Compound  Symmetry  System  Theory  Remark  Result
Rb2Zn2AsP  P-6m2  1 + 1 superlattice  HSEsol  -  calculated bandgap energy 1.1 eV
ordered SrNiCuSi0.5Ge0.5  P3m1, no. 156  superlattice with a 1 + 1 repeat  DFT (r2SCAN)  -  ΔE_f -0.4 eV atom⁻¹
ordered Cs0.5Na0.5ZnAs0.5P0.5  P4mm, no. 99  superlattice with a 1 + 1 repeat  hybrid DFT (HSE06)  -  calculated bandgap energy 1.0 eV
ZnHgAs2P2  R3m  2 + 2 superlattice  SCAN+rVV10  doubtful: it includes the strain energy of another functional's geometry  ΔE_f 0.2 eV atom⁻¹
Hf2NiCu3AlGa  P3m1  1 + 1 superlattice  DFT (r2SCAN)  -  cell volume per atom 15 Å³/atom
ordered LaZr0.5Ti0.5Si  P-4m2, no. 115  -  DFT (PBEsol)  -  cell volume per atom 23 Å³/atom
YAgSi  P63/mmc, no. 194  -  PET-MAD-S 1.6 (machine-learned potential)  -  ΔE_f -0.6 eV atom⁻¹
TaW2  Fd-3m  -  MS-PBEl  -  cell volume per atom 17 Å³/atom